With HSE, we obtain for CaScCu2Al2 in P-3m1 a computed energy band gap of 0.00 eV.
Calculations on AgAuSn in I4mm with optB88-vdW yield an E_f of 0.02 eV per atom.
Calculations on BaPtZn2Ge in I4mm with BLYP yield a DOS within ~0.2 eV of E_F of 0.454 states/eV per atom.
Calculations on trigonal InGa4BP6 in #156 with GFN1-xTB (tight binding) yield a lowest Γ-point phonon frequency excluding acoustic modes (imaginary reported as negative) of 38.88 cm⁻¹.
With GGA-PBEsol, we obtain for cubic IrRuCuAl in #216 a single-crystal elastic constant C44 of 168.5 GPa, an intraband plasma frequency ω_p (isotropic average) of 5.551 eV, an orientationally averaged ρλ figure of merit of 6.566 10⁻¹⁶ Ω m², a Poisson's ratio from the Hill-averaged bulk and shear moduli of 0.304, a longitudinal wave velocity of the polycrystalline aggregate of 5.614 km s⁻¹ and a polycrystalline transverse sound velocity of 2.977 km s⁻¹.
With GGA-PBEsol, we obtain for tetragonal TiZr2Si2 in #127 a single-crystal elastic constant C33 of 217.8 GPa, a single-crystal elastic constant C44 of 128.0 GPa, a Poisson's ratio from the Hill-averaged bulk and shear moduli of 0.225, a longitudinal wave velocity of the polycrystalline aggregate of 7.102 km s⁻¹, a polycrystalline transverse sound velocity of 4.228 km s⁻¹ and a Debye temperature Θ_D from the average sound velocity of 539.4 K.
With PET-OMat-S (machine-learned potential), we obtain for trigonal ordered InP0.5As0.25Sb0.25 in #156 a bulk modulus K of 47 GPa.
Calculations on trigonal LaAgCdSb2 in #156 with r²SCAN yield an average volume per atom of 28.8 Å³ per atom.
With LAK, we obtain for monoclinic ordered Sn0.25Si0.375Ge0.375 in #6 (remark: doubtful) a conduction-band effective mass of 0.24 mₑ.
Calculations on rhombohedral PdCu in #166 with r2SCAN+rVV10 (remark: doubtful: it includes the strain energy of another functional's geometry) yield an energy relative to the CsCl-type phase of 39.80 meV/atom.
With PET-OMat-S (machine-learned potential), we obtain for NaLi2GaI4 in I4/mmm an average volume per atom of 32.2 Å³ per atom.
With GGA-PBEsol, we obtain for hexagonal NbIrCo in #194 an E_f of -0.42 eV per atom.
Calculations on InGa4P3As2 in R3m (+1% uniaxial strain along [11-20]) with r²SCAN yield an energy relative to the unstrained structure of 0.836 meV/atom and a longitudinal stress in uniaxial tension (+) or compression (−) of 1.193 GPa.
Calculations on tetragonal Ag5Al in #123 (at p = 1.5 GPa) with r2SCAN+SOC yield a DOS within ~0.2 eV of E_F of 0.271 states/eV per atom.
With r2SCAN+rVV10, we obtain for orthorhombic InGaTe3 in #36 (+4.5% uniaxial deformation along [100], cell otherwise fixed) an energy relative to the unstrained structure of 13.10 meV/atom and a longitudinal stress in uniaxial tension (+) or compression (−) of 2.712 GPa.
With HSE, we obtain for rhombohedral Ga5N2As2Sb in #160 a computed energy band gap of 0.00 eV.